- bond cleavage in adsorbed SiBrCl yielding SiBr* + Cl* on the Mo/Si termination of tetragonal MoSi2(110): harmonic transition-state theory on optB88-vdW//rev-vdW-DF2 (remark: the same calculation in rev-vdW-DF2 missed its lab check on barriers; the saddle is mainly another motion than the bond's breaking) log10(kf/s⁻¹) at 200 °C 10.4, log10(kf/s⁻¹) at 300 °C 10.8, log10(kf/s⁻¹) at 400 °C 11.0, base-10 logarithm of the per-site reverse rate constant in s⁻¹ at 300 °C and unit coverages 7.5
- elementary step CH2CHCC* + * → CHCHCC* + H* on Ni2Al3(10-11) with Al termination: harmonic transition-state theory on rev-vdW-DF2 (remark: this method missed its lab check on barriers) log10(kf/s⁻¹) at 200 °C 0.5, log10(kf/s⁻¹) at 300 °C 2.7, log10(kf/s⁻¹) at 400 °C 4.3, base-10 logarithm of the per-site reverse rate constant in s⁻¹ at 300 °C and unit coverages 3.4
- CH3OH(ad) → CH2OH(ad) + H(ad) on EtCp/Rh(211) (EtCp precoverage 1.7 × 10¹⁴ cm⁻²), 1.78 nm² cell: harmonic transition-state theory on RPBE//rev-vdW-DF2 log10(kf/s⁻¹) at 200 °C 5.4, log10(kf/s⁻¹) at 300 °C 6.5, log10(kf/s⁻¹) at 400 °C 7.3, base-10 logarithm of the per-site reverse rate constant in s⁻¹ at 300 °C and unit coverages 5.4
- dissociation step *Al(CH3)3Cl → *Al(CH3)2Cl + *CH3 on the (0001) facet of Ru: harmonic transition-state theory on rev-vdW-DF2 (remark: this method missed its lab check on barriers; a bond is so stretched that an adsorbate may be little more than its pieces) log10(kf/s⁻¹) at 200 °C 11.5, log10(kf/s⁻¹) at 300 °C 11.7, log10(kf/s⁻¹) at 400 °C 11.9
- Langmuir–Hinshelwood step IrH(CO)4* + O* → IrH(CO)3* + CO2* on the (111) surface of Ir precovered with 7.4 O per nm², 1.61 nm² cell: harmonic transition-state theory on optB88-vdW//rev-vdW-DF2 (remark: the same calculation in rev-vdW-DF2 missed its lab check on clean surfaces' barriers; an adsorbed state may be short-lived; the barrier may be too low, as DFT didn't follow the whole path; DFT didn't follow the whole path; an earlier saddle may be higher; may be too fast, as any rise to the separated fragments isn't counted) log10 of the forward rate constant in s⁻¹ at 200 °C, per site at unit coverages 5.6, log10 of the forward rate constant in s⁻¹ at 300 °C, per site at unit coverages 6.8, log10 of the forward rate constant in s⁻¹ at 400 °C, per site at unit coverages 7.6
- the reaction Hf(NH)I4* → HfI4* + NH* on Hf/N-terminated HfN(100): harmonic transition-state theory on optB88-vdW//rev-vdW-DF2 (remark: the same calculation in rev-vdW-DF2 missed its lab check on barriers; the saddle has no imaginary mode on a rigid slab) log10(kf/s⁻¹) at 200 °C -8.6, log10(kf/s⁻¹) at 300 °C -4.9, log10(kf/s⁻¹) at 400 °C -2.4, base-10 logarithm of the per-site reverse rate constant in s⁻¹ at 300 °C and unit coverages 1.7
- reaction Mo((CH3)3CN)2(N(CH3)2)2* → Mo((CH3)3CN)(N(CH3)2)2* + (CH3)3CN* on Mo(321) precovered with 7.8 H per nm², 1.67 nm² cell: harmonic transition-state theory on r2SCAN+rVV10//rev-vdW-DF2 (remark: the same calculation in rev-vdW-DF2 missed its lab check on clean surfaces' barriers; may be too fast, as any rise to the separated fragments isn't counted) log10(kf/s⁻¹) at 200 °C 10.9, log10(kf/s⁻¹) at 300 °C 11.3, log10(kf/s⁻¹) at 400 °C 11.6, log10(reaction probability per collision from the gas) at 300 °C, site blocking by the layer ignored 0.0
- oxygen transfer to the surface (WO2Cl2* → WOCl2* + O*) on tetragonal WSi2(112) with Si termination and an initial Si adatom density of 14.5 nm⁻², 1.24 nm² cell: harmonic transition-state theory on r2SCAN+rVV10//rev-vdW-DF2 (remark: the same calculation in rev-vdW-DF2 missed its lab check on clean surfaces' barriers; the surface itself rearranges; the saddle has no imaginary mode on a rigid slab; the search may have missed a lower arrangement of the layer; the saddle is mainly another motion than the bond's breaking; may be too fast, as any rise to the separated fragments isn't counted) log10(kf/s⁻¹) at 200 °C 4.5, log10(kf/s⁻¹) at 300 °C 5.8, log10(kf/s⁻¹) at 400 °C 6.7
- dissociation step AlH(N(CH3)2)(ad) → AlH(ad) + N(CH3)2(ad) on the Al-terminated NiAl(100) slab: harmonic transition-state theory on RPBE//rev-vdW-DF2 log10(kf/s⁻¹) at 200 °C 6.7, log10(kf/s⁻¹) at 300 °C 7.9, log10(kf/s⁻¹) at 400 °C 8.8, base-10 logarithm of the per-site reverse rate constant in s⁻¹ at 300 °C and unit coverages 2.8
- reaction Cu(P(CH3)3)(Cp)* → Cu(cyclo[CCHCHCHCH])(P(CH3)3)* + H* on Al/Cu-terminated η2-CuAl(001) (axes b < c < a): harmonic transition-state theory on rev-vdW-DF2 (remark: this method missed its lab check on barriers) log10(kf/s⁻¹) at 200 °C 3.3, log10(kf/s⁻¹) at 300 °C 5.0, log10(kf/s⁻¹) at 400 °C 6.3, base-10 logarithm of the per-site reverse rate constant in s⁻¹ at 300 °C and unit coverages 0.0, log10 of the reactive sticking probability at 300 °C 0.0
- reaction Ru(tmm)(CO)2* → Ru(CO)2* + tmm* on Al/Ru-terminated RuAl(110), tmm: trimethylenemethane: harmonic transition-state theory on r2SCAN+rVV10//rev-vdW-DF2 (remark: the same calculation in rev-vdW-DF2 missed its lab check on barriers; the slab's lower magnetic state isn't used) log10(kf/s⁻¹) at 200 °C 6.0, log10(kf/s⁻¹) at 300 °C 7.4, log10(kf/s⁻¹) at 400 °C 8.4, base-10 logarithm of the per-site reverse rate constant in s⁻¹ at 300 °C and unit coverages 8.8
- bond-breaking step Al(C2H5)2I* → Al(C2H5)I* + C2H5* on the Al/Cu-terminated (101) slab of θ-CuAl2: harmonic transition-state theory on optB88-vdW//rev-vdW-DF2 (remark: the same calculation in rev-vdW-DF2 missed its lab check on barriers; a bond is so stretched that an adsorbate may be little more than its pieces; the barrier may be far too high, as the path may not begin at the reactant's lowest pose; no saddle was found on the path) log10(kf/s⁻¹) at 200 °C 7.2, log10(kf/s⁻¹) at 300 °C 8.2, log10(kf/s⁻¹) at 400 °C 8.9